{"formula": "TiCr2AlC2", "sg": "P63/mmc", "xc": "r2SCAN", "states at the Fermi level [per eV per atom]": 0.37}
{"formula": "Cr-Ru compound Cr9Ru4", "sg": "R-3m", "xc": "r2SCAN", "states at the Fermi level [per eV per atom]": 0.76}
{"formula": "Ti-Rh-Au compound Ti2RhAu", "sg": "P4/mmm", "xc": "r2SCAN", "states at the Fermi level [per eV per atom]": 0.75}
{"formula": "titanium ruthenium arsenide TiRuAs", "sg": "P-62m", "xc": "r2SCAN", "states at the Fermi level [per eV per atom]": 0.95}
{"formula": "Co-Rh-Pd compound CoRhPd", "sg": "Cmcm", "xc": "r2SCAN", "states at the Fermi level [per eV per atom]": 0.67}
{"formula": "Zr3Rh2PtZn3", "sg": "P-62m", "xc": "r2SCAN", "states at the Fermi level [per eV per atom]": 0.70}
{"formula": "Nb-Ru-Ga compound NbRu6Ga5", "sg": "Cmmm", "xc": "r2SCAN", "states at the Fermi level [per eV per atom]": 0.66}
{"formula": "Co-Pd-Pt compound CoPdPt", "sg": "Cmcm", "xc": "r2SCAN", "states at the Fermi level [per eV per atom]": 0.67}
{"formula": "Mg-In-Ga compound MgInGa4", "sg": "F-43m", "xc": "r2SCAN", "states at the Fermi level [per eV per atom]": 0.44}
{"formula": "CuNi2S4", "sg": "Cmmm", "xc": "r2SCAN", "states at the Fermi level [per eV per atom]": 0.27}
{"formula": "Ca8In2Bi", "sg": "Immm", "xc": "r2SCAN", "states at the Fermi level [per eV per atom]": 0.51}
{"formula": "Co-Pt compound Co3Pt2", "sg": "Fdd2", "xc": "r2SCAN", "states at the Fermi level [per eV per atom]": 0.78}